Simulation summary

1. W3MoO12 in I4mm, +2.4% uniaxial strain along [100], other dimensions held: PBEsol median optical transition energy E_med 4.019 eV, ΔE vs. the undeformed cell 11.91 meV per atom, tension-positive uniaxial stress 11.43 GPa